HSE06-D3(BJ) on r²SCAN+rVV10 geometries gives a single CH4 molecule on suspended graphene with a one-ring hexavacancy whose 6 edge carbons are substituted by nitrogen (remark: r2SCAN+rVV10 missed its lab check on the few such cases measured; the molecule can also react with the sheet; partly strain, at r2SCAN+rVV10's lattice constant) a transition-state energy ETS for crossing the membrane, relative to the free gas of 1.17 eV and a permeation barrier from the physisorbed state of 1.35 eV.
DFT-HSE06 predicts that Mn_Al in alpha-aluminum(III) oxide (space group R-3c) (charge-state-specific ground-state geometry) (remark: the supercell may bias an open shell's anisotropy; not checked against measurements) has a ΔE^f (q = +1, EF = Ev, hydrostatic, ΔV/V0 = -1.5%) of 33 meV, a ΔE^f (q = +1, EF = Ev, hydrostatic, ΔV/V0 = +1.5%) of -31 meV, a ΔE_form (-2% biaxial strain, (001) plane, q = +1, EF at VBM) of 116 meV, a ΔE_form (+2% biaxial strain, (001) plane, q = +1, EF at VBM) of 94 meV, a ΔE_form (-1% strain, uniaxial stress ∥ [100], q = +1, EF at VBM, most stable orientation) of 22 meV and a ΔE_form (+1% strain, uniaxial stress ∥ [100], q = +1, EF at VBM, most stable orientation) of 18 meV.
PBEsol ΔSCF on r²SCAN+rVV10 geometries predicts that a C atom (bonded to 2 H and 2 C; one of 2 alike) of intact adsorbed BuSH on clean Ru(0001) surface (coverage 0.99 × 10¹⁴ cm⁻²) (remark: not checked against measurements; at best metastable, as a reacted form is lower; the hole is probably overscreened in this small cell) has a core-level C 1s binding-energy shift (relative to C bonded to 2 H and 2 C in gaseous BuSH, 1.52 and 1.53 Å from its heavy neighbours, after adding the adsorbate-free surface's work function) of -0.74 eV.
r²SCAN+rVV10 predicts that the reaction O-SiH(NMe2)2* + H → O-Si(NMe2)2* + H2 (hydrogen abstraction by a radical; following O-H* + SiH(NMe2)3 → O-SiH(NMe2)2* + HNMe2; the grafted Si is bonded to one O of the surface) on α-cristobalite SiO2(101) with 4.9 Q3 silanols (single Si-OH) per nm² (slab model with a 1.63 nm² lateral cell) (remark: not checked against measurements) has an activation barrier relative to the adsorbed state of 0.01 eV, a relative energy of the transition state (zero = separated reactants) of -0.04 eV, a reverse activation energy from the adsorbed products of 0.55 eV and an overall energy barrier including desorption (largest rise from any state to a later one) of 0.04 eV.
HSE06 on r²SCAN+rVV10 geometries predicts that ilmenite BaTiO3 (fully optimized at 0 GPa) (remark: not checked against measurements; the ilmenite-type cell's phonons weren't tested) has an E − E_perovskite of 615.4 meV per formula unit.
r²SCAN+rVV10 on rev-vdW-DF2 geometries gives an ordered monolayer of the thiol C4H10S (R-SH → RS* + ½ H2, R = butyl) on pristine (100) face of TiN (remark: this kind of calculation missed its lab check) an energetically most favorable coverage on a per-molecule basis (out of 3.2, 3.74 and 4.48) of 3.20 molecules/nm².
PBEsol ΔSCF on r²SCAN+rVV10 geometries predicts that a surface Ti atom (bonded to 7 Si, and to Cl of the adsorbate; 0.1 Å above the adsorbate-free surface's top heavy atom) beside reacted HCl (split into Cl (on Ti) and H (on Si and Ti)) on pristine (001) facet of C54-type TiSi2 (coverage 0.64 × 10¹⁴ cm⁻²) (remark: its lab check passed, but had no case like this; the thin slab distorts; the surface is metastable, as it has a lower form; includes a rearrangement of the slab; other products may be lower) has a Ti 2p3/2 binding energy shift relative to the substrate peak of 0.63 eV.
DFT-r2SCAN gives the (21-32) twin boundary in hcp Zr (remark: r2SCAN puts another bulk phase lower) a distance from the center of the largest interstitial hole to the nearest nucleus of 2.27 angstrom.
scalar-relativistic ωB97M-V predicts that an isolated Br⁰–Ru⁰ atom pair (b = 0 trajectory on the lowest electronic state found, as a function of relative translational energy) (remark: not checked against measurements) has a minimum internuclear distance at a collision energy of 1 eV of 1.809 angstrom, a minimum internuclear distance at a collision energy of 3 eV of 1.736 angstrom, a minimum internuclear distance at a collision energy of 10 eV of 1.586 angstrom, a minimum internuclear distance at a collision energy of 30 eV of 1.380 angstrom, a minimum internuclear distance at a collision energy of 100 eV of 1.125 angstrom and a minimum internuclear distance at a collision energy of 300 eV of 0.890 angstrom.
r²SCAN+rVV10 gives a hexagonal wurtzite AlN(0001) slab between the Ti-terminated (111) surfaces of two TiN electrodes shorted together (12 cation layers thick, rock-salt TiN strained to match the film, abrupt interfaces, single domain) (remark: not checked against measurements) an out-of-plane polarization change ΔPz from the layered hexagonal phase to the film-center structure at zero field of 135.8 μC/cm², an out-of-plane strain at the film center relative to bulk with the same in-plane lattice parameters of 0.0 % and a bulk-averaged out-of-plane polar cation–anion offset Δz_bulk of 0.59 angstrom.
PBEsol on r²SCAN+rVV10 geometries gives a vacuum-separated ZrO2 (-101) slab containing 8 cation layers and constructed from the monoclinic structure (space group P21/c) (with 1 adsorbed H2O per face in a 35 Å² surface unit cell) (remark: not checked against measurements; sensitive to the arrangement of H) a magnitude of the vacuum-level offset between the two faces of 0.00 eV.
rev-vdW-DF2 gives the surface reaction AlHF_ads → AlH_ads + F_ads on single-crystal W(110) (remark: this method missed its lab check) an energy barrier for the surface reaction from the adsorbed initial state of 1.16 eV.